crystal & case & theory & remark & change in work function on coating [eV] \\
\hline
bare Cu(111) surface & ordered monolayer of the thiol C10H5F17S (R-SH → RS* + ½ H2, R = 1H,1H,2H,2H-perfluorodecyl), 2.6 molecules per square nanometre, with 1 in the computational cell & optB88-vdW on rev-vdW-DF2 geometries & this kind of calculation missed its lab check; without the metal adatoms that real thiolates bind; such changes were mostly too negative; noisy by about 0.05 eV & -0.15 \\